{"formula": "amorphous InGaZnO₄ with a low mass density of 5.53 g cm⁻³", "case": "In atom (neighbours O at 2.15, 2.15, 2.18, 2.22, 2.30 and 2.45 Å; H at 2.15 Å; nearest metal Zn at 2.93 Å; 2.15 Å from the defect) at interstitial H (charge 0; as H on metal; nearest metals Zn at 1.8 Å, In at 2.2 Å, In at 3.0 Å, Zn at 3.1 Å and Zn at 3.3 Å)", "xc": "HSE06 on r²SCAN geometries", "remark": "a learned potential made the glass; the structure isn't a minimum in HSE06; this method's Ga and In couplings were 30 to 70% too small in two measured radicals; the isotropic part lacks core polarization; this form is never the stable one in HSE06", "isotropic hyperfine constant A_iso of ¹¹⁵In [MHz]": -174, "smallest-magnitude principal value of the ¹¹⁵In hyperfine tensor [MHz]": -157, "middle eigenvalue of the In-115 hyperfine matrix (ordered by magnitude) [MHz]": -181, "principal hyperfine parameter Aii of ¹¹⁵In (largest in magnitude) [MHz]": -185}